1. a-InGaZnO (In:Ga:Zn = 5:1:6), O atom (bonded to 1 In and 3 Zn; 3.37 Å from the defect) at interstitial H (charge -1; as a hydroxyl; nearest metals In at 2.6 Å, In at 2.7 Å, In at 2.7 Å, Zn at 2.8 Å and Ga at 2.9 Å): LAK on r²SCAN geometries (remark: such values missed their lab check; a learned potential made the glass; metals trap two of the electrons, and in HSE06 such forms are almost never as stable as charge +1; includes a lasting rearrangement of the glass) ¹⁷O NMR quadrupolar coupling parameter C_Q -1.48 MHz
2. amorphous InGaZnO4 (cooled at 270 K/ps), O atom (bonded to 1 In, 1 Ga and 1 Zn; 3.63 Å from the defect) at an O vacancy holding one H (charge -1; as H on metal; the missing O was bonded to 2 In, 1 Ga and 1 Zn; nearest metals Zn at 1.8 Å, In at 1.8 Å, Ga at 1.9 Å, In at 2.7 Å and Ga at 3.3 Å): HSE06 on r²SCAN geometries (remark: such values missed their lab check; a learned potential made the glass; it may ionize in a larger cell; metals trap two of the electrons, and in HSE06 such forms are almost never as stable as charge +1; includes a lasting rearrangement of the glass) ¹⁷O NMR quadrupolar coupling parameter C_Q 4.78 MHz